First-principles data

1. monoclinic HfO2 (space group No. 14), Be(Hf) defect, net spin 0 μB at charge 0 and 1 μB at charge -1, in a metastable form at charge 0: DD-r2SCAN (remark: it has rearranged away from the named sites; the same atoms are lower as another defect; a lower electronic state was found; one charge is never the lowest (negative U); from an extrapolated curve; such values missed their lab check) E_rel (q = -1, from the q = 0 geometry) 4.51 eV, Huang–Rhys factor for lattice relaxation after the charge-state change 0 → -1, evaluated in charge state -1 140
2. wurtzite GaN, Rh(i) defect, net spin 1 μB at charge +2 and 2 μB at charge +1: DD-r2SCAN (remark: such values missed their lab check) E_rel (q = +2, from the q = +1 geometry) 0.82 eV, Huang–Rhys factor for lattice relaxation after the charge-state change +1 → +2, evaluated in charge state +2 23, effective harmonic phonon energy of the q = +2 potential energy curve in the +2/+1 configuration coordinate diagram 31 meV, E_rel (q = +1, from the q = +2 geometry) 0.87 eV, Huang–Rhys factor for lattice relaxation after the charge-state change +2 → +1, evaluated in charge state +1 25, effective harmonic phonon energy of the q = +1 potential energy curve in the +2/+1 configuration coordinate diagram 30 meV
3. low quartz (SiO2), Ir(Si) defect, net spin 2 μB at charge +1 and 3 μB at charge 0, in a metastable form at charge +1: DD-r2SCAN (remark: such values missed their lab check) E_rel (q = +1, from the q = 0 geometry) 1.28 eV, Huang–Rhys factor for lattice relaxation after the charge-state change 0 → +1, evaluated in charge state +1 51, effective harmonic phonon energy of the q = +1 potential energy curve in the +1/0 configuration coordinate diagram 20 meV, E_rel (q = 0, from the q = +1 geometry) 1.40 eV, Huang–Rhys factor for lattice relaxation after the charge-state change +1 → 0, evaluated in charge state 0 47, effective harmonic phonon energy of the q = 0 potential energy curve in the +1/0 configuration coordinate diagram 24 meV
4. beta-Si3N4 (space group No. 176), H(i)-O(i) pair, net spin 1 μB at charge 0 and 0 μB at charge -1, in a metastable form at charge 0: HSE06 (remark: one charge is never the lowest (negative U); from an extrapolated curve; such values missed their lab check) E_rel (q = 0, from the q = -1 geometry) 1.29 eV, Huang–Rhys factor for lattice relaxation after the charge-state change -1 → 0, evaluated in charge state 0 28
5. 4H-SiC (space group No. 186), V(Si)-V(Si) pair, on the hexagonal site of Si and the hexagonal site of Si, net spin 6 μB at charge -2 and 5 μB at charge -3, in a metastable form at charge -2: HISS (remark: the same atoms are lower as another defect; the spin is unsure; the pair isn't bound at some charges; such values missed their lab check) E_rel (q = -2, from the q = -3 geometry) 0.35 eV, Huang–Rhys factor for lattice relaxation after the charge-state change -3 → -2, evaluated in charge state -2 5.8, effective harmonic phonon energy of the q = -2 potential energy curve in the -2/-3 configuration coordinate diagram 50 meV, E_rel (q = -3, from the q = -2 geometry) 0.35 eV, Huang–Rhys factor for lattice relaxation after the charge-state change -2 → -3, evaluated in charge state -3 5.7, effective harmonic phonon energy of the q = -3 potential energy curve in the -2/-3 configuration coordinate diagram 52 meV